DFT results

non-crystalline Ta2O5 with 4.7 surface OH groups per square nanometer, reaction C3H9OSi* + H2O → C3H10OSi + OH* at a full inhibitor layer of (dimethylamino)trimethylsilane (bound by SiMe3(NMe2) + H* → SiC3H9* + C2H7N; 3.9 per nm²), slab cell with a surface area of 1.27 nm² | r²SCAN+rVV10 (remark: one patch of a glass that a learned potential made; the slab has a lower form) | Bader charge of the reacting Ta atom at the transition state 3.03 e | Bader charge of the reacting H atom at the transition state 0.63 e
α-cristobalite SiO2(101) with single silanols (one OH per surface Si) at 4.9 per nm², reaction O-TaCl4* + H2O → O-TaCl3(OH)* + HCl (co-reactant's ligand exchange; following O-H* + TaCl5 → O-TaCl4* + HCl; the grafted Ta is bonded to one O and one OH of the surface), lateral cell area of 1.63 nm² | r²SCAN+rVV10 | Bader charge of the reacting Ta atom at the transition state 2.79 e | Bader charge of the reacting Cl atom at the transition state -0.47 e